Computed values

According to r2SCAN, V2InN [R-3m] has a lowest optical phonon at the zone centre (negative if imaginary) of 101.2 cm⁻¹, a resistivity from phonons at 300 K (in the basal plane) of 47.52 μΩ cm, a resistivity from phonons at 300 K (along c) of 44.97 μΩ cm, an electron-phonon coupling constant λ of 0.944 and an electrons' mean free path at 300 K of 1.975 nm.
According to PBEsol, magnesium cadmium mercury sulfide (MgCd₂HgS₄) [P3m1, #156] has a lowest optical phonon at the zone centre (negative if imaginary) of 27.31 cm⁻¹.
According to optPBE-vdW, C₂HgN₂S₂ [C2/m, #12] has a lowest optical phonon at the zone centre (negative if imaginary) of 33.57 cm⁻¹.
At the PBEsol level, TaNbGe [Fmmm] shows a lowest optical phonon at the zone centre (negative if imaginary) of 86.46 cm⁻¹.
According to PBEsol, calcium bismuth chloride (Ca₂BiCl) [R3̄m, #166] has a lowest optical phonon at the zone centre (negative if imaginary) of 44.73 cm⁻¹.
According to SevenNet-0 (machine-learned potential), the Ru-Mo-Al compound RuMo₅Al₂ [P4̄m2, #115] has a lowest optical phonon at the zone centre (negative if imaginary) of 114.4 cm⁻¹.
At the PBEsol level, barium silver copper antimonide (Ba₂AgCuSb₂) [P6̄m2, #187] shows a lowest optical phonon at the zone centre (negative if imaginary) of 57.33 cm⁻¹.
According to HISS, B2 AlPd [Pm3̄m, #221] (biaxial ε_∥ = +1.2%, (001) plane) (remark: doubtful: the k-mesh, or the interpolation on it, may be too coarse) has a lowest optical phonon at the zone centre (negative if imaginary) of 225.1 cm⁻¹.
According to r2SCAN, lutetium niobium sulfide (LuNbS₄) [C2/c, #15] has a lowest optical phonon at the zone centre (negative if imaginary) of 73.15 cm⁻¹.
At the PBEsol level, MgAs2 [I4122] (at 1 GPa) shows a lowest optical phonon at the zone centre (negative if imaginary) of 72.27 cm⁻¹, a mean lattice thermal conductivity at 300 K of 3.621 W/(m K), a lattice thermal conductivity across the c axis at 300 K of 2.987 W/(m K), a lattice thermal conductivity along the c axis at 300 K of 4.889 W/(m K) and a mean lattice thermal conductivity at 300 K with a single isotope of each element of 3.640 W/(m K).
At the EAM (force field) level, Pt3Ag2Cu [P-3m1] shows a lowest optical phonon at the zone centre (negative if imaginary) of 34.43 cm⁻¹.
According to PBEsol, zinc tin bismuth arsenide (Zn₂Sn₂Bi₃As) [C2, #5] has a lowest optical phonon at the zone centre (negative if imaginary) of 30.28 cm⁻¹.
At the HSE06 level, cadmium lead fluoride (CdPbF₆) [R3̄, #148] (biaxial ε_∥ = +1.5%, (0001) plane) (remark: doubtful: it relaxed to a cell whose proportions differ from the given one's by over 8%) shows a lowest optical phonon at the zone centre (negative if imaginary) of 61.36 cm⁻¹.
At the SevenNet-0 (machine-learned potential) level, titanium molybdenum antimonide (TiMo₂Sb) [P4₂/mmc, #131] shows a lowest optical phonon at the zone centre (negative if imaginary) of 81.46 cm⁻¹.
According to r2SCAN, KMgPCl6 [P312] (+2.4% biaxial strain in the (10-10) plane) has a lowest optical phonon at the zone centre (negative if imaginary) of 44.95 cm⁻¹, a mean electronic relative permittivity of 3.018 and a long-wavelength refractive index (mean over directions) of 1.737.
At the LDA level, CsFH₂Sr [P4/mmm, #123] (biaxial ε_∥ = +3%, (001) plane) shows a lowest optical phonon at the zone centre (negative if imaginary) of -36.80 cm⁻¹, a mean electronic relative permittivity of 3.107, a long-wavelength refractive index (mean over directions) of 1.763 and a birefringence (extraordinary less ordinary index) of -0.024.